Relaxed structures from a DFT study of Ga on Al's site next to Mg on Al's site in Al2O3 (C2/m); on the Al site with 4 O at a mean 1.77 Å and the Al site with 6 O at a mean 1.93 Å

They can include metastable forms, forms that only their symmetry keeps from distorting, and reference structures, such as a clean host or a free molecule. Many lattices were held, and may come from another functional. Learned potentials proposed many of the starting structures, and made any amorphous part.

A supercell with the defect (74 Al, 1 Ga, 1 Mg and 114 O atoms, net moment 1 μB), relaxed in HSE06:
190
Lattice="1.3533 11.64 -5.4554 -10.4556 5.82 -5.4297 3.1978 7.275 10.8979" pbc="T T T"
Al -8.429 17.457 -9.273
O -8.065 11.65 -7.561
O -8.047 14.557 -7.57
O -8.054 17.458 -7.56
Al -5.21 13.12 -7.074
Al -5.212 16.015 -7.064
O -4.273 14.564 -6.771
O -4.244 11.703 -6.747
Al -8.362 10.174 -6.42
Al -8.366 13.11 -6.446
Al -2.432 14.552 -6.446
Al -8.351 16.011 -6.432
O -6.564 10.297 -5.783
O -0.598 11.642 -5.819
O -6.512 13.129 -5.829
O -6.509 16.014 -5.812
O -6.511 18.923 -5.797
O -8.585 8.744 -5.115
O -2.578 10.202 -5.086
O -2.592 13.097 -5.072
O -8.501 14.56 -5.072
O -2.589 16.005 -5.079
O -8.511 11.663 -5.036
Mg -6.653 8.662 -4.483
Al -0.753 10.187 -4.456
Al -6.661 11.733 -4.533
Al -0.763 13.095 -4.451
Al -6.663 14.584 -4.453
Al -6.671 5.807 -4.442
Al -6.665 17.47 -4.445
Al -6.677 20.365 -4.421
O -4.739 8.749 -4.061
O 1.081 10.184 -4.129
O -4.842 11.623 -4.095
O 1.071 13.083 -4.122
O -4.82 14.554 -4.13
O -4.824 17.464 -4.117
Al -3.867 7.274 -3.82
Al -3.838 10.19 -3.815
Al -3.891 13.098 -3.832
Al -3.885 16.01 -3.837
O -6.97 4.335 -3.311
O -7.033 7.148 -3.256
O -1.077 8.733 -3.319
O -1.075 11.64 -3.315
O -6.957 13.125 -3.326
O -1.072 14.552 -3.318
O -6.973 16.017 -3.309
O -6.977 18.916 -3.301
O -6.99 21.823 -3.296
O -6.971 10.325 -3.194
O -3.471 4.364 -2.124
O -3.464 7.267 -2.108
O -3.464 10.206 -2.1
O -3.483 13.1 -2.127
O -3.484 16.006 -2.132
O -3.49 18.918 -2.128
Al -0.679 5.825 -1.615
Al -6.575 7.252 -1.601
Al -0.676 8.738 -1.612
Al -0.659 11.648 -1.611
Al -6.573 13.107 -1.615
Al -0.668 14.553 -1.615
Al -6.572 16.009 -1.602
Al -0.669 17.46 -1.619
Al -6.572 18.912 -1.595
Al -6.578 21.819 -1.593
Al -6.529 10.201 -1.429
O 0.254 4.375 -1.332
O -5.62 5.813 -1.286
O 0.253 7.282 -1.317
O -5.634 8.725 -1.321
O 0.262 10.188 -1.318
O -5.615 11.664 -1.292
O 0.276 13.105 -1.327
O -5.635 14.554 -1.32
O 0.27 16.008 -1.329
O -5.635 17.459 -1.314
O -5.64 20.367 -1.315
Al -3.787 5.816 -0.985
Al -3.777 8.728 -0.989
Al -3.768 11.655 -0.975
Al 2.119 13.097 -1.008
Al -3.794 14.556 -0.993
Al -3.795 17.461 -0.995
Al -3.799 20.367 -0.984
O -1.957 2.909 -0.359
O -1.96 5.824 -0.355
O -1.959 8.737 -0.355
O -1.949 11.65 -0.355
O -7.858 13.085 -0.357
O -1.958 14.552 -0.37
O -1.961 17.46 -0.381
O -7.879 10.185 -0.314
O -3.948 7.285 0.38
O -3.95 10.188 0.381
O 1.958 11.644 0.364
O -3.943 13.095 0.374
O 1.953 14.552 0.357
O -3.948 15.997 0.361
O -3.953 18.917 0.367
O -3.951 21.81 0.373
Al -2.121 4.366 0.999
Al -2.122 7.279 1.003
Al -2.11 10.185 1.008
Al -8.03 11.642 1.034
Al -2.109 13.092 1.005
Al -2.112 15.993 0.982
Al -2.111 18.92 0.977
O -0.289 4.372 1.333
O -0.282 7.287 1.332
O -6.179 8.738 1.328
O -0.269 10.188 1.329
O -6.181 11.626 1.324
O -0.267 13.093 1.323
O -6.172 14.549 1.326
O -0.271 16.003 1.32
O -6.171 17.456 1.332
O -0.268 18.916 1.322
O -6.178 20.37 1.334
Al 0.642 2.905 1.59
Al 0.636 5.828 1.612
Al -5.244 7.279 1.622
Al 0.668 8.735 1.612
Al -5.231 10.184 1.642
Al 0.67 11.641 1.615
Al -5.247 13.088 1.613
Al 0.664 14.548 1.615
Al -5.232 16.003 1.622
Al 0.66 17.459 1.611
Al -5.242 18.914 1.625
Al -5.241 21.824 1.618
O -2.43 5.824 2.135
O -2.426 8.732 2.141
O -2.423 11.636 2.14
O -2.416 14.546 2.126
O -2.442 17.459 2.076
O -2.423 20.362 2.126
O 1.086 2.929 3.301
O 1.096 5.804 3.31
O 1.079 8.723 3.317
O -4.839 10.178 3.34
O 1.083 11.632 3.318
O -4.867 13.074 3.315
O 1.082 14.543 3.317
O -4.821 16.008 3.325
O 1.057 17.454 3.319
O 1.089 20.375 3.317
Al -2.012 8.722 3.843
Al -2.019 11.625 3.849
Al -2.028 14.509 3.838
Ga -2.032 17.465 3.847
O -1.071 7.265 4.123
O -1.075 10.173 4.13
O -6.997 11.63 4.142
O -1.067 13.069 4.12
O -6.991 14.547 4.13
O -1.069 15.943 4.157
Al 0.747 4.361 4.46
Al 0.769 7.276 4.458
Al 0.765 10.183 4.455
Al -5.152 11.638 4.471
Al 0.765 13.088 4.456
Al -5.144 14.542 4.462
Al 0.763 15.994 4.461
Al 0.779 18.919 4.455
O -3.333 14.432 5.031
O -3.307 8.717 5.087
O 2.596 10.178 5.078
O -3.312 11.608 5.091
O 2.597 13.086 5.082
O 2.591 16.003 5.085
O 0.601 5.82 5.814
O 0.612 8.721 5.816
O 0.611 11.63 5.817
O -5.319 13.063 5.818
O 0.619 14.535 5.817
Al 2.444 8.733 6.443
Al -3.462 10.179 6.446
Al 2.442 11.638 6.445
Al 2.438 14.548 6.444
O -1.615 10.179 6.777
O -1.613 13.095 6.78
Al -0.678 8.728 7.069
Al -0.684 11.639 7.066
O 2.129 7.274 7.578
O 2.133 10.183 7.577
O 2.128 13.095 7.576
Al 2.538 7.272 9.286
Al 2.532 10.185 9.287
